Simulation summary

PBEsol on HSE06 geometries predicts that the complex formed by substitutional zirconium on the hafnium site and substitutional tantalum on the hafnium site in o-HfO2 (No. 29) (charge 0, spin 1/2, about C1 symmetry, nucleus: Zr with 7 O at 2.04 to 2.28 Å, part of the defect, 3.77 Å from the atom with the most spin) (remark: the electron may be partly the host's own) has a net spin on the atom (in its Voronoi cell) of 0.052 electrons.